crystal & case & method & remark & standard Gibbs energy change at 25 °C [kJ/mol] \\
\hline
the aqueous conversion of [Cu(NH2OH)(H2O)3]⁺ (roughly seesaw, singlet, ligand bound by 1 amine N, protonated at O on N) to [Cu(NH2OH)(H2O)2]⁺ (T-shaped, singlet, ligand bound by 1 amine N, protonated at O on N) & balanced by liquid water; ligand, in any protonation state: hydroxylamine & PBE0-D3(BJ)/SMD//B3LYP-D4 with no outer waters & not checked against measurements & -6.3 \\
aqueous conversion of [HfF3(H2O)5]⁺ (dodecahedral, singlet) to [HfF3(H2O)4]⁺ (capped trigonal prismatic, singlet) & balanced by liquid water & r²SCAN-D4/SMD//B3LYP-D4 with no outer waters & not checked against measurements; a structure keeps a stray imaginary mode & 3.7 \\
aqueous conversion of [Fe(C2H3O2)(H2O)5]²⁺ (octahedral, sextet, ligand bound by 1 carboxyl O) to [Fe(C2H3O2)(H2O)4]²⁺ (octahedral, sextet, ligand bound by 2 carboxyl O) & balanced by liquid water; ligand, in any protonation state: acetate & LC-ωPBE-D3(BJ)/SMD//B3LYP-D4 with no outer waters & not checked against measurements & 6.8 \\
aqueous conversion of [Ce(C2H3O2)(OH)(H2O)5]⁺ (distorted dodecahedral, doublet, ligand bound by 2 carboxyl O) to [Ce(C2H3O2)(OH)(H2O)4]⁺ (pentagonal bipyramidal, doublet, ligand bound by 2 carboxyl O) & balanced by liquid water; ligand, in any protonation state: acetate & r²SCAN-D4/SMD//B3LYP-D4 with no outer waters & not checked against measurements; Ce's f orbital was held fixed, which can move it by several kJ/mol & 4.5 \\
aqueous conversion of [In(C5H10NO2S)(H2O)4]²⁺ (pentagonal bipyramidal, singlet, ligand bound by 1 amine N, 1 carboxyl O and 1 thioether S) to [In(C5H11NO2S)(OH)(H2O)4]²⁺ (octahedral, singlet, ligand bound by 1 carboxyl O, protonated at amine N) & balanced by liquid water; ligand, in any protonation state: L-methioninate & r²SCAN-D4/SMD//B3LYP-D4 with no outer waters & not checked against measurements & 1.4 \\
the aqueous conversion of [Si(C6H6O7)(OH)2(H2O)] (trigonal bipyramidal, singlet, ligand bound by 1 alcohol O and 1 carboxyl O, protonated at carboxyl O ×2) to [Si(C6H7O7)(OH)3] (tetrahedral, singlet, ligand bound by 1 alcohol O, protonated at carboxyl O ×3) & balanced by liquid water; ligand, in any protonation state: citrate & LC-ωPBE-D3(BJ)/SMD//B3LYP-D4 with no outer waters & not checked against measurements & 7.3 \\
aqueous conversion of [CuF2(H2O)4] (octahedral, doublet) to [CuF2(H2O)2] (square planar, doublet) & balanced by liquid water & r²SCAN-D4/SMD//B3LYP-D4 with no outer waters & not checked against measurements & -1.4 \\
the aqueous conversion of [Cu(C3H2O4)(H2O)3] (square pyramidal, doublet, ligand bound by 2 carboxyl O) to [Cu(C3H2O4)(H2O)2] (square planar, doublet, ligand bound by 2 carboxyl O) & balanced by liquid water; ligand, in any protonation state: malonate & r²SCAN-D4/SMD//B3LYP-D4 with no outer waters & not checked against measurements & 5.5 \\
aqueous conversion of [WO(C2H2O3)(OH)2(H2O)] (distorted octahedral, singlet, ligand bound by 1 alcohol O and 1 carboxyl O) to [WO2(C2H3O3)(OH)(H2O)] (octahedral, singlet, ligand bound by 1 alcohol OH and 1 carboxyl O, protonated at coordinated alcohol O) & balanced by liquid water; ligand, in any protonation state: glycolate & ωB97M-V/SMD//B3LYP-D4 with no outer waters & not checked against measurements & 10.5 \\
the aqueous conversion of [RuF3(OH)2(H2O)]²⁻ (octahedral, doublet) to [RuF3(OH)2]²⁻ (square pyramidal, quartet) & balanced by liquid water & r²SCAN-D4/SMD//B3LYP-D4 with no outer waters & not checked against measurements & 16.7 \\
aqueous conversion of [Ni(C4H3O6)(H2O)3]⁻ (octahedral, triplet, ligand bound by 1 alcohol O and 2 carboxyl O, protonated at alcohol O) to [Ni(C4H3O6)(H2O)3]⁻ (octahedral, triplet, ligand bound by 1 alcohol O, 1 alcohol OH and 1 carboxyl O, protonated at coordinated alcohol O) & ligand, in any protonation state: L-tartrate & ωB97M-V/SMD//B3LYP-D4 with no outer waters & not checked against measurements & 4.4 \\
aqueous conversion of [Ti(C6H11NO4)(OH)2] (distorted octahedral, singlet, ligand bound by 1 alcohol O, 1 alcohol OH, 1 amine N and 1 carboxyl O, protonated at coordinated alcohol O) to [Ti(C6H10NO4)(OH)] (trigonal bipyramidal, singlet, ligand bound by 2 alcohol O, 1 amine N and 1 carboxyl O) & balanced by liquid water; ligand, in any protonation state: bicinate & ωB97M-V/SMD//B3LYP-D4 with no outer waters & not checked against measurements & 6.6 \\